AuCu4Mg4 (I4/mmm) / r²SCAN / theoretical density 6.587 g/cm^3 / mean nearest-neighbour distance 2.651 Å / cell parameter a 8.606 Å / lattice parameter c 3.733 Å / average bond length from Mg to its 12 closest atoms 2.826 Å
La2PdAl6 (P-3m1, No. 164), (10-10) face, thickness t = 21.0 Å / r²SCAN / γ_surf 0.95 J/m²
KLi2AsBr6 (R-3, No. 148), (11-20) face, thickness t = 13.4 Å / TASK / E_vac − E_VBM 7.03 eV
Ta2W2VC5 (I4/mmm, No. 139), (110) face, thickness t = 8.7 Å / r²SCAN / electronic density of states near the Fermi level (within about 0.2 eV) 0.457 states/eV per atom
CrZn4, slab model of the (110) surface, approximately 13 Å thick, {210} in cubic notation / GGA-PBEsol / theoretical electronic band gap 0.00 eV
NbNiSi2 (P4/nmm) / SOGGA / atomic volume 13.4 Å3/atom
rock-salt InP (Fm-3m), Sb substituting for P, 1 in 16 / r²SCAN / energy of substitution 0.57 eV
BaSr, slab model of the (001) surface, approx. thickness 10 Å, La instead of the outermost Sr / PBEsol+SOC / workfunction 2.45 eV
Pd2CuAl3 (P-3m1, No. 164), (11-20) face, thickness t = 8.5 Å / OFR2 / electronic density of states near the Fermi level (within about 0.2 eV) 0.368 states/eV per atom
FrOsF6 (R-3), (11-20) surface, 8.1 Å film / GGA-PBEsol / magnetization M 0.38 μ_B/atom
TiCr2 (Fd-3m), Sb substituting for Ti, 25% Sb / HLE17 / electronic density of states near the Fermi level (within about 0.4 eV) 0.959 states/eV per atom
Ta5W2 (R-3m, No. 166) / OFR2 / electronic density of states near the Fermi level (within about 0.4 eV) 0.952 states/eV per atom